{"compound": "calcite-type FeBO3", "space_group": "R-3c", "system": "Co_Fe, on 1 of 8 sublattice sites", "method": "r2SCAN+rVV10", "total magnetic moment per cell [μB]": 1, "maximum local spin moment [μB]": 3.927}
{"compound": "monoclinic RhAu2Bi4", "space_group": "C2/m", "method": "DFT (LDA)", "electronic DOS in a window of about ±0.4 eV centered on the Fermi energy [states/eV per atom]": 0.474}
{"compound": "LaCu2P2", "system": "(10-11) surface slab, approximately 12 Å thick, indexed in the ordered unit cell, with Zr on the outermost La sites", "method": "DFT-PBEsol", "electronic DOS in a window of about ±0.2 eV centered on the Fermi energy [states/eV per atom]": 0.449}
{"compound": "L10 CoPt", "system": "Ag_Co, on 1 of 16 sublattice sites", "method": "PET-OMat-S (machine-learned potential)", "substitution energy E_sub [eV]": 0.75}
{"compound": "LaB2C6", "space_group": "P6/mmm", "method": "DFT-r2SCAN", "electronic DOS in a window of about ±0.4 eV centered on the Fermi energy [states/eV per atom]": 0.198}
{"compound": "TiTe", "space_group": "P4/nmm", "system": "sheet, 2 layers", "method": "DFT-r2SCAN", "electron work function [eV]": 3.82}
{"compound": "hexagonal Fe3Co7", "space_group": "P-6m2", "method": "r2SCAN+rVV10", "remark": "doubtful: it includes the strain energy of another functional's geometry", "heat of formation [eV per atom]": 0.06}
{"compound": "monoclinic V2Ru3Ir3", "space_group": "Pm", "system": "neutral Va_Ir (site 2 of 3), supercell of 32 atoms", "method": "HSE12s", "electronic DOS in a window of about ±0.4 eV centered on the Fermi energy [states/eV per atom]": 0.676}
{"compound": "monoclinic PbTiO3", "space_group": "C2/m", "system": "(010) slab, film thickness 3.8 Å", "method": "DFT-HSE06", "specific surface energy [J m⁻²]": 0.31}
{"compound": "Ta5VMo4", "space_group": "P4/mmm", "system": "(101) surface, 9.4 Å film", "method": "DFT-HSE06", "calculated E_gap [eV]": 0.00}
{"compound": "cubic LaYPdCu", "space_group": "F-43m", "method": "DFT (LDA)", "remark": "doubtful: it includes the strain energy of another functional's geometry", "heat of formation [eV per atom]": -0.40}
{"compound": "orthorhombic CdSn7O8", "space_group": "Amm2", "method": "DFT-r2SCAN", "remark": "doubtful: it includes the strain energy of another functional's geometry", "heat of formation [eV per atom]": -1.31}